DFT results

crystal & space group & method & result \\
\hline
La8PtZn2 & C2/m & r²SCAN & resistivity times mean free path along worst axis 32.8 ×10⁻¹⁶ Ω m² \\
orthorhombic SrLaSn2 & Pmc21, no. 26 & r²SCAN & resistivity times mean free path along worst axis 73.3 ×10⁻¹⁶ Ω m²; spin polarisation of current 29 % \\
hexagonal HfZr5 & P6/mmm, no. 191 & r²SCAN & resistivity times mean free path along worst axis 16.2 ×10⁻¹⁶ Ω m² \\
monoclinic Au4SnSb & C2/m, no. 12 & r²SCAN & resistivity times mean free path along worst axis 11.3 ×10⁻¹⁶ Ω m² \\
tetragonal ordered Hf0.5Zr1.5Cu & P4/mmm, no. 123 & r²SCAN & resistivity times mean free path along worst axis 20.3 ×10⁻¹⁶ Ω m²; spin polarisation of current -12 % \\
monoclinic Sr3Ag4Sn7 & C2/m, no. 12 & r²SCAN & resistivity times mean free path along worst axis 41.2 ×10⁻¹⁶ Ω m² \\
orthorhombic ZnPt2AuO6 & Cmmm, no. 65 & r²SCAN & resistivity times mean free path along worst axis 93.9 ×10⁻¹⁶ Ω m² \\
tetragonal HfZrMo & I4mm, no. 107 & r²SCAN & resistivity times mean free path along worst axis 17.5 ×10⁻¹⁶ Ω m²; spin polarisation of current 31 % \\
orthorhombic Mn2FeGe3 & Cmmm, no. 65 & r²SCAN & resistivity times mean free path along worst axis 38.5 ×10⁻¹⁶ Ω m²; spin polarisation of current 54 % \\
tetragonal Zn5Ga3 & I-4m2, no. 119 & r²SCAN & resistivity times mean free path along worst axis 8.45 ×10⁻¹⁶ Ω m² \\
monoclinic Pd5Pt2Zn2 & Cc, no. 9 & r²SCAN & resistivity times mean free path along worst axis 27.3 ×10⁻¹⁶ Ω m² \\
monoclinic La3YSb3 & C2, no. 5 & r²SCAN+rVV10 & resistivity times mean free path along worst axis 30.7 ×10⁻¹⁶ Ω m² \\